DFT (LDA) run on AlIn3P4 (space group #215) (remark: doubtful: it includes the strain energy of another functional's geometry) finished: mixing energy relative to InP and AlP in the F-43m structure = 6.981 meV atom⁻¹
PET-OMat-S (machine-learned potential) run on AlInP2 (space group #115) finished: mixing energy relative to InP and AlP in the F-43m structure = 10.59 meV atom⁻¹